Simulation summary

The recoil ejection of Si(CH3) from the surface of amorphous SiO2 with 4.1 Si-CH3 per nm² (kick along the outward normal to the group Si(CH3) as a whole, which has 3 Si-O bonds to the surface and whose Si lies 2.25 Å below the highest atom, 1.45 nm² cell at 0 K, one trajectory after a recoil of 30.63 eV, the departing fragment being the kicked atoms with any ligands that hung on them, less any that have broken away) was studied in r2SCAN molecular dynamics (remark: a learned potential made the glass), where its greatest force pulling the departing fragment back equals 9.25 eV/Å and its rise of the departing fragment at the greatest force equals 1.35 Å.

Within PBEsol ΔSCF on r2SCAN+rVV10 geometries, a surface Ga atom (bonded to 3 N, and to Cl of the adsorbate; level with the adsorbate-free surface's top heavy atom) beside intact adsorbed AlMe2Cl on bare GaN(10-10) (coverage 1.01 per nm²) (remark: its lab check passed, but had no case like this; at best metastable, as a reacted form is lower) is found to have a core-level Ga 2p3/2 binding-energy shift (relative to the substrate's own line) of 0.77 eV.

Within r2SCAN meta-GGA, Sn substituting for Al at the Σ3 (111)[1-10] symmetric tilt grain boundary in CsCl-type NiAl (1.76 solute atoms per nm²) (remark: not checked against measurements) is found to have a segregation energy from the same sort of site in bulk NiAl (negative if bound) (most stable site) of -0.90 eV.

an atomic N overlayer on Mo(100) (5.0 N/nm²) was studied in RPBE on rescaled rev-vdW-DF2 geometries (remark: the same calculation in rev-vdW-DF2 missed its lab check on pure metals), where its mean adsorption energy per N atom (N taken from gaseous NH3 minus 3/2 H2, negative if exothermic) equals -1.20 eV.

Within RPBE on r2SCAN geometries, amorphous Ru50Ti50 with one added La atom (optimized from starting points in the largest free-volume pockets, avg. over sites) (remark: not checked against measurements; a learned potential made the glass) is found to have a solution energy (against bulk La) of 1.41 eV and a solution energy at the easiest hop's saddle (against bulk La) of 2.58 eV.

ClF3 on a suspended single layer of WSe2 (molecularly adsorbed at 0.66 per nm²) was studied in r2SCAN+rVV10, where its net Bader charge on the adsorbate equals -0.23 e and its vacuum level shift on adsorption equals 0.52 eV.

A neutral Sn atom on C's site in diamond(110):H (1.07 nm² slab cell) was studied in RPBE//r2SCAN+rVV10 (remark: r2SCAN+rVV10 missed its lab check; includes a rearrangement of the surface), where its segregation energy from the fifth atomic layer to the top atomic layer (negative if favourable) equals -7.62 eV, its segregation energy from the fifth atomic layer to the second atomic layer (negative if favourable) equals -2.89 eV, its segregation energy from the fifth atomic layer to the third atomic layer (negative if favourable) equals -0.67 eV and its segregation energy from the fifth atomic layer to the fourth atomic layer (negative if favourable) equals -0.14 eV.

A Zn atom (bonded to 4 O; 3.73 Å from the defect) at an O vacancy holding one H (charge -1; as H on metal; the missing O was bonded to 1 Ga and 2 Zn; nearest metals Ga at 1.8 Å, Zn at 1.9 Å, Zn at 2.5 Å, Ga at 2.9 Å and Zn at 3.4 Å) in amorphous InGaZnO_x (In/Ga/Zn molar ratio 1/3/6) was studied in r2SCAN meta-GGA (remark: such values missed their lab check; a learned potential made the glass; it may ionize in a larger cell; metals trap two of the electrons, and in HSE06 such forms are almost never as stable as charge +1), where its quadrupole coupling C_Q of ⁶⁷Zn equals -16.4 MHz and its field-gradient asymmetry η equals 0.65.

a free-standing (110) slab of tetragonal (P42/nmc) Hf0.5Zr0.5O2 with 6 cation layers (indices based on a 3.6 × 3.6 × 5.2 Å unit cell, layered Hf/Zr ordering, 1 adsorbed HF per face, 26 Å² surface cell) was studied in r2SCAN+rVV10 (remark: not checked against measurements; the bare film is only metastable; it may have no barrier to the lower form; only metastable), where its energy change from the bare film (per HF taken up, negative if favorable) equals -2.539 eV.

Within a mean-field microkinetic model on RPBE//rev-vdW-DF2 (worse than guessing on published processes), Ir growth on Ir(211) by thermal ALD with alternating pulses of Ir(C2H4)2(acac) and NH3 (doses: 10 Pa for 2 s then 100 Pa for 10 s, with 5 s purges, acac: acetylacetonate) (remark: this model missed its lab check; every site acts as a step edge in the model; the model has no sink for the precursor's carbon, so any that stays limits growth) is found to have a lowest temperature of the ALD window (scanned from 50 to 400 °C) of 275 °C.

BCl3 adsorbate on a bare α-Al2O3(1-102) slab (molecularly adsorbed at 0.82 per nm²) was studied in r2SCAN+rVV10, where its net Bader charge on the adsorbate equals -0.04 e and its vacuum level shift on adsorption equals 0.44 eV.

the aqueous ligand exchange reaction [Hf(OH)6]²⁻ + C2H6O2 → [Hf(C2H5O2)(OH)5]²⁻ + H2O (ligand, in any protonation state: ethylene glycol) was studied in ωB97M-V/SMD//B3LYP-D4 with no outer waters (remark: not checked against measurements, and ωB97M-V/SMD's mean absolute error on binding constants is 9.3 log units), where its log10 of the equilibrium constant at 25 °C equals 0.8 and its standard Gibbs energy of reaction at 25 °C equals -4.4 kJ/mol.

Within HSE06 ΔSCF on r2SCAN geometries, the Al_{Mg}–V_{Mg} center in rock salt magnesium oxide (charge -1, atom: Al with 6 O at 1.90 to 2.07 Å, part of the defect) (remark: such values missed their lab check, which had only other elements) is found to have a core-level Al 2p binding-energy shift (relative to Al on Mg's site at charge +1) of -0.84 eV.

InAlP2 (P-4m2) doped with germanium to 3.4×10²⁰ cm⁻³ (3.12% of the indium sites) (long-range-ordered alloy, regularly spaced neutral dopants, constrained to the pristine r2SCAN cell, no SO coupling) was studied in r2SCAN meta-GGA (remark: not checked against measurements), where its calculated mean energy of the minority-spin impurity band in the gap (above the valence band edge) equals 1.82 eV, its calculated bottom of the minority-spin impurity band in the gap (above the valence band edge) equals 1.53 eV, its calculated top of the minority-spin impurity band in the gap (above the valence band edge) equals 1.93 eV, its filling of the minority-spin impurity band in the gap equals 15 %, its share on Ge of the minority-spin impurity band in the gap equals 25 % and its share on Ge's neighbors of the minority-spin impurity band in the gap equals 36 %.

Within DD-PBE0 on HSE06 geometries, F on O's site next to N on O's site in HfO2 (Pca21) (charge -1, spin 1/2, on the O site with 3 Hf at a mean 2.10 Å and the O site with 4 Hf at a mean 2.18 Å, about C1 symmetry, nucleus: Hf with 6 O at 2.07 to 2.42 Å and 1 F at 2.15 Å, with the most spin) (remark: hardly checked against measurements for such a metal; this charge is never the stable one; the electron may be partly the host's own; the orbital term is left out, and may be large; the isotropic part lacks core polarization) is found to have an isotropic ¹⁷⁷Hf hyperfine coupling a of -7.09 MHz and an axial ¹⁷⁷Hf hyperfine coupling b (A∥ = a + 2b) of 6.74 MHz.

Within r2SCAN-D4//ωB97X-D3(BJ), the gas-phase ion-pair formation e⁻ + Se(NHMe)(NEtMe) → Se(NHMe)⁻ + NEtMe⁺ (rearranged) + e⁻ (remark: not checked against measurements) is found to have a thermochemical threshold energy at 0 K of 5.69 eV.

The reaction CH3* → CH2* + H* (decomposition of an adsorbed fragment; the group's H moves to a surface Al atom that is two bonds from its site, and its C atom bonds to a surface As atom that is bonded to its site) at two bonded surface atoms (Al-CH3 and As-H) on otherwise bare AlAs(110) surface (periodic cell with a 1.36 nm² cross section) was studied in r2SCAN+rVV10 (remark: not checked against measurements), where its reaction energy equals 1.26 eV.

An ordered monolayer of the phosphonic acid C8H19O3P (R-PO(OH)2 → RPO3H* + ½ H2, R = octyl) on bare Al(111) (4.84 molecules per nm², 1 per cell) was studied in BEEF-vdW on rev-vdW-DF2 geometries (remark: not checked against measurements), where its work function of the uncoated surface equals 4.32 eV.

Within RPBE on r2SCAN geometries, vacancy-mediated scandium diffusion in rhodium silicide (No. 62) (at a Rh lattice site with a paired Rh vacancy, cell axes ordered b < a < c, rich limits bounded by the pure elements or by spontaneously forming vacancies, no competing compounds included) (remark: the same calculation in r2SCAN missed its lab check; an upper bound; diffusion in real samples may be far faster) is found to have an activation energy of diffusion with equilibrium vacancies (Rh-rich) of 5.09 eV and an activation energy of diffusion with equilibrium vacancies (Si-rich) of 3.51 eV.

Within PBEsol ΔSCF on HSE06 geometries, an O atom (bonded to 1 H at 0.96 Å and 1 Si at 1.64 Å with an angle of 114°; bonded to the added H; 1.7 Å into the amorphous SiO2 from the interface) at interstitial H (charge 0; spin moment 1 μB; 1.8 Å into the amorphous SiO2 from the interface) in a stack of SiO2/4H-SiC(1-100) interface (remark: atoms' shifts narrowly missed their lab check; one small model of the interface; its carriers may lie in a trap of the stack's own; the H stays a proton, with its electrons on the stack's own atoms) is found to have an initial-state part of the O 1s shift (relative to the same atom without the defect) of -0.43 eV and a final-state (screening) part of the O 1s shift (relative to the same atom without the defect) of 0.48 eV.

atomic Cl adsorbed on Al/Ir-terminated IrAl(110) precovered with 3.9 I per nm² (1.02 nm² cell) was studied in rev-vdW-DF2, where its shortest bond from adsorbate Cl to surface Al equals 2.40 Å and its shortest bond from adsorbate Cl to surface Ir equals 2.52 Å.

Within ωB97M-V/SMD//B3LYP-D4, the second intermediate in the aqueous cleavage of the Nb-N bond of NbO(OH)2-NHNbO(OH)2 (a cluster model of the oxidised surface of a nitride of Nb) by HF (3 further explicit waters, etchant at 1 mol/L, a path on which the metal first binds the new group; at this point: with the bond whole and a new group other than water on the metal) is found to have a Nb-N Wiberg bond order (bond to the leaving group) of 0.39, an intrinsic atomic orbital charge on the central Nb of 1.84 e, an intrinsic atomic orbital charge on the leaving N of -0.96 e and a Nb-F Wiberg bond order (new bond) of 0.60.

Within r2SCAN meta-GGA, Sn on Ga's site next to a vacancy of As in zinc-blende GaAs (F-43m) (net spin 0 μB at charge 0 and 1 μB at charge -1) (remark: the same atoms are lower as another defect; this method missed its lab check) is found to have a transition level above valence band (0/-1) of 0.82 eV and a transition level below conduction band (0/-1) of 0.14 eV.

Within r2SCAN+rVV10, a surface W atom (bonded to 2 O and 10 W, and to C of the adsorbate; 1.1 Å below the adsorbate-free surface's top heavy atom) beside the adsorbed product of the step AlMe3 → AlMe2* + Me* on W(110) surface with a 1/2 ML (2×1) oxygen overlayer in threefold sites (adsorbed at a surface density of 0.88 × 10¹⁴ per cm²) (remark: the product may have lower forms) is found to have a shortest bond length W-O of 2.06 Å, a longest bond length W-O of 2.11 Å, a shortest bond length W-W of 2.64 Å, a longest bond length W-W of 3.17 Å and a bond length W-C (to the adsorbate) of 2.48 Å.

The etch step (*N)2(*NH)Si(OH) + H2O(g) + NH3(g) → (*N)(*NH)Si(OH)2 + *NH + NH3(g) (H2O breaking the Si-N back bond (to *N), with NH3 as the proton's relay) on (0001) face of beta-Si3N4 carrying 6.0 NH2 and 6.0 NH groups per square nanometer (periodic slab with a lateral area of 1.50 nm²) was studied in HSE06-D3(BJ)//r2SCAN+rVV10, where its calculated gap of the thin slab with its surface states (before the step) equals 4.39 eV, its highest occupied level of the slab (before the step, relative to vacuum) equals -5.08 eV, its lowest unoccupied level of the slab (before the step, relative to vacuum) equals -0.69 eV, its calculated gap of the thin slab with its surface states (after the step, with any gaseous product gone) equals 4.12 eV, its highest occupied level of the slab (after the step, with any gaseous product gone, relative to vacuum) equals -4.86 eV and its lowest unoccupied level of the slab (after the step, with any gaseous product gone, relative to vacuum) equals -0.74 eV.

The Ga_{Si}–O_{i} center in 4H-silicon carbide (4H polytype, charge 0, spin 1/2, on the quasi-cubic site of Si, about Cs symmetry, nucleus: Si with 4 C at 1.86 to 1.89 Å, 4.46 Å from the atom with the most spin, mean of 2 alike) was studied in DD-PBE0 on HSE06 geometries (remark: the isotropic part lacks core polarization), where its isotropic ²⁹Si hyperfine coupling a equals -12.5 MHz and its axial ²⁹Si hyperfine coupling b (A∥ = a + 2b) equals -1.51 MHz.

Within HSE06 hybrid DFT, interstitial H near the interface of Al2SiO5 on GaN(0001) (2.8 Å into the amorphous Al2SiO5 from interface 2, the N face, (000-1), of GaN against Al2SiO5, bonded to 1 O at charge +1, bonded to 1 Al at charge -1) (remark: one site in one model; a metastable level; not converged with the cell's size; this method missed its lab check) is found to have a transition level above valence band of GaN (0/-1) of 1.54 eV, a transition level below conduction band of GaN (0/-1) of 1.67 eV, a transition level above valence band of amorphous Al2SiO5 (0/-1) of 2.45 eV and a transition level below conduction band of amorphous Al2SiO5 (0/-1) of 3.26 eV.

An O atom (neighbours Ga at 1.82 Å (which has 4 O), Ga at 1.87 Å (4 O), Ga at 2.19 Å (5 O); 2.62 Å from the defect) at an O vacancy (charge +2; the missing O was bonded to 2 Ga and 1 Zn; nearest metals Ga at 1.6 Å, Ga at 2.4 Å, Zn at 2.7 Å, Ga at 3.0 Å and Ga at 3.5 Å) in amorphous In-Ga-Zn oxide (In:Ga:Zn = 1:4:1) was studied in r2SCAN meta-GGA (remark: such values missed their lab check; a learned potential made the glass; includes a lasting rearrangement of the glass), where its quadrupole coupling C_Q of ¹⁷O equals 6.08 MHz and its field-gradient asymmetry η equals 0.18.

An In atom (bonded to 5 O; 2.00 Å from the defect) at an O vacancy (charge +2; the missing O was bonded to 1 In and 3 Ga; nearest metals In at 2.0 Å, Ga at 2.3 Å, Ga at 2.3 Å, Ga at 2.6 Å and Ga at 3.4 Å) in amorphous InGaZnO_x (In/Ga/Zn molar ratio 1/2/1) was studied in LAK on r2SCAN geometries (remark: such values missed their lab check, which had only other elements; a learned potential made the glass; includes a lasting rearrangement of the glass), where its quadrupole coupling C_Q of ¹¹⁵In equals 184 MHz.

Within ωB97M-V//ωB97X-D3(BJ), the gas-phase dissociation Co(EtCp)(OH)⁺ → Co(OH) + EtCp⁺ (remark: not checked against measurements; a ground state's spin is unsure; spin-contaminated) is found to have a dissociation energy at 0 K of 3.63 eV.

Within r2SCAN with HSE06 band edges, cerium replacing lead in tetragonal lead titanate (P4mm) (with the pure elements as reservoirs) (remark: not checked against measurements) is found to have a formation energy with Fermi level in mid gap of -6.00 eV and a most stable charge with Fermi level in mid gap of 1 e.

The Sc_{Cd} defect in zinc blende cadmium telluride (No. 216) (charge +1, atom: Te with 1 Sc at 2.81 Å and 3 Cd at 2.90 Å, 2.8 Å from the defect) was studied in r2SCAN ΔSCF (remark: such values missed their lab check, which had only other elements), where its core-level Te 3d binding-energy shift (relative to the perfect crystal) equals 0.37 eV, its initial-state part of the Te 3d shift (relative to the perfect crystal) equals 0.30 eV and its final-state (screening) part of the Te 3d shift (relative to the perfect crystal) equals 0.07 eV.